Computed values

| crystal | space group | theory | result |
|---|---|---|---|
| Mo4GaGe | P4/mmm | DFT (PBEsol) | C33 338.0 GPa; C44 63.06 GPa; ħω_p (directional average) 4.865 eV; ωp (basal plane) 4.796 eV; ħω_p,c 5.000 eV; directionally averaged resistivity–mean free path product 10.15 10⁻¹⁶ Ω m² |
| silver cadmium titanium telluride (Ag2CdTiTe4) | I-42m | DFT (PBEsol) | C33 54.19 GPa; C44 9.90 GPa; Poisson's ratio (Voigt–Reuss–Hill average) 0.416; aggregate compressional wave velocity VP 3.162 km s⁻¹; shear sound speed (polycrystalline) 1.199 km s⁻¹; Debye temperature derived from elastic moduli 128.6 K |